According to DFT-PBEsol, orthorhombic AlTi4 (100) (#74) (4.4 Å slab) has a surface energy σ of 1.99 J/m2.